When the (110) surface of Bi3IrO7 (Cmcm) (ending in half a plane of O over 2 O and Bi) is calculated with r²SCAN, the work function is 5.17 eV.

We ran r2SCAN with HSE06 band edges on a Sn-site vacancy in beta-NaFeO2-type magnesium tin nitride and found that its transition level above valence band (+3/+2) is 0.42 eV and its transition level below conduction band (+3/+2) is 1.85 eV.

We ran r2SCAN+U on the (20-1) surface of monoclinic Ca2CrVO7 (Cm, #8) (terminated by O over 2 O, from the bulk band edges) and found that its ionization energy is 5.96 eV.

When a neutral N vacancy in Zr4In2N (I41/amd) (N-rich) is calculated with r²SCAN, the defect formation energy is 4.20 eV.

When a neutral Se-site vacancy in trigonal tungsten sulfoselenide (WSeS) (P-3m1, #164) (selenium-rich environment) is calculated with r2SCAN+rVV10, the unrelaxed formation energy is 3.16 eV and the change of net moment is 0.0 μB.

When a pair made of F on the O site and P on the Si site in zircon (ZrSiO4) is calculated with HSE (remark: some electrons of F_O–P_Si(-4) may be the host's own), the transition level above valence band (0/-4) is 5.99 eV and the transition level below conduction band (0/-4) is 0.46 eV.

When the (101) surface of Ba2YFe3O8 (P4/mmm) (ending in O over BaFe, from the bulk band edges) is calculated with r2SCAN+U, the ionization energy is 3.88 eV.

We ran r2SCAN with HSE06 band edges on a P-site vacancy in chalcopyrite cadmium silicon phosphide (remark: further charges may be stable) and found that its unpaired electrons (charge +3) is 0.00, its unpaired electrons (charge +1) is 0.00, its unpaired electrons (charge 0) is 1 and its unpaired electrons (charge -1) is 0.00.

When a random mixed crystal of Cu0.75Ag2.25AsS4 (Pmn21, #31) is calculated with r²SCAN, the mixing energy is 12.2 meV/atom, the interaction parameter is 0.174 eV per shared site, the density is 4.81 g/cm³ and the volume above Vegard's law is -0.4 %.

We ran r²SCAN on the (100) surface of Li2Nd2Si3 (Cmcm) (ending in Li2Nd2Si3 over Li2Nd2Si3) and found that its work function is 3.57 eV.

When the (112) surface of LaAsO4 (I41/a) (ending in O over O, O and O, from the bulk band edges) is calculated with HSE, the electron affinity is 2.00 eV.

We ran HSE on the (010) surface of Cu2O (Cmcm) (ending in Cu over O, from the bulk band edges) and found that its ionization energy is 5.19 eV. Experimentally, Cu2O (Pn-3m) has an ionisation energy of 5.4 eV.